Calculated properties

| Compound | Case | Functional | Ground-state multiplicity |
|---|---|---|---|
| gaseous WCl4I | - | ωB97M-V//ωB97X-D3(BJ) | 2 |
| gaseous RuCl(CO)4⁺ | cation of: tetracarbonylchlororuthenium | ωB97M-V//ωB97X-D3(BJ) | 1 |